Computed values

ZrHf3SSe7 in Cm, monoclinic
functional: rev-vdW-DF2
remark: doubtful: the gap is so narrow that the bands may be inverted
mean electron effective mass: 0.44 electron masses

TiWIrCu in Pm, on the lattice of TiWNiCu
functional: r2SCAN+rVV10
density of states within about 0.2 eV of the Fermi level: 0.594 states/eV per atom